Simulation summary

orthorhombic Sc2InYN4 (No. 65) was studied in GGA-PBEsol (remark: doubtful), where its static dielectric constant κ equals 103.8.

orthorhombic CsRbNa2Ti2O6 (No. 38) (uniaxial ε_[100] = +3.6%, ε⊥ = 0) was studied in r²SCAN, where its static dielectric constant κ equals 12.4.

orthorhombic Ba3SnS4 (No. 25) (at 2 GPa) was studied in GGA-PBEsol (remark: doubtful), where its static dielectric constant κ equals 18.9.

Within GGA-PBEsol, cubic Sr6HfO8 (No. 225) is found to have a static dielectric constant κ of 14.8.

Within GGA-PBEsol, monoclinic Sc2InAlN4 (No. 10) is found to have a static dielectric constant κ of 50.4.

tetragonal CaS2 (No. 140) was studied in GGA-PBEsol, where its static dielectric constant κ equals 11.2.

Within GGA-PBEsol, monoclinic Cs2BaCaZnSe4 (No. 8) (biaxially strained by +1% in the (010) plane) is found to have a static dielectric constant κ of 12.0.

In experiments on unstrained SiC (wurtzite, P63mc), the static permittivity is 9.66 (six-layer hexagonal cell). 2H-SiC (uniaxial ε_[0001] = -4.5%, ε⊥ = 0) was studied in GGA-PBEsol, where its static dielectric constant κ equals 10.5.

monoclinic Ba4Tl3InBi2As2 (No. 8) was studied in GGA-PBEsol (remark: doubtful), where its static dielectric constant κ equals 19.7.

trigonal RaBi2O6 (No. 162) was studied in r2SCAN+D3(BJ), where its static dielectric constant κ equals 11.1.

Within GGA-PBEsol, NaLiH4O2BrI (Pm) (at 8 GPa) is found to have a static dielectric constant κ of 6.2.

Within GGA-PBEsol, tetragonal CdZn2SSe2 (No. 119) (remark: doubtful) is found to have a static dielectric constant κ of 10.5.

In the lab, GaP (cubic, F-43m) at ambient pressure shows a static permittivity of 11.11. wurtzite GaP (at 1.5 GPa) was studied in PBEsol+D4, where its static dielectric constant κ equals 11.9.

As measured, SrGa2S4 (orthorhombic, Fddd) has a static permittivity of 14. tetragonal SrGa2S4 (No. 97) was studied in r²SCAN, where its static dielectric constant κ equals 9.6.

Within r2SCAN+D3(BJ)-ATM, rhombohedral ScZn2SbO6 (No. 146) ([0001] axis strained uniaxially by +3.6%) is found to have a static dielectric constant κ of 19.0.

trigonal SrPtTeO6 (No. 149) (-4.5% (0001) biaxial strain, out-of-plane dimension fixed) was studied in r2SCAN+D3(BJ), where its static dielectric constant κ equals 7.9.

pyrite-type PtN2 ([001] axis strained uniaxially by +0.75%) was studied in GGA-PBEsol, where its static dielectric constant κ equals 19.9.

matlockite-type BaFCl (No. 129) was studied in GGA-PBEsol, where its static dielectric constant κ equals 9.0.

monoclinic AgNb3O8 (No. 15) was studied in r²SCAN, where its static dielectric constant κ equals 29.0.

Within GGA-PBEsol, tetragonal FrGaO2 (No. 122) (biaxially strained by -2.4% in the (001) plane) is found to have a static dielectric constant κ of 15.3.

cubic Be4Se3O (No. 215) ([110] axis strained uniaxially by +1%) was studied in N12, where its static dielectric constant κ equals 8.4.

Within LDA, rhombohedral MgCdO2 (No. 160) (at 4 GPa) (remark: doubtful) is found to have a static dielectric constant κ of 8.0.

orthorhombic RbAuS2 (No. 47) (cell parameters taken from KAuS2) was studied in GGA-PBEsol (remark: doubtful), where its static dielectric constant κ equals 8.7.

Within r²SCAN, tetragonal LiLa2CuO2S2 (No. 115) (biaxially strained by +1.6% in the (100) plane) is found to have a static dielectric constant κ of 20.6.